Hf7Ni3 (P63mc); r2SCAN; electric field gradient V_zz at Ni: 9.18 ×10²¹ V/m²; quadrupole asymmetry parameter for nickel: 0.09; magnitude of C_Q(Ni): 36.0 MHz; highest pure quadrupole resonance frequency of nickel: 18.0 MHz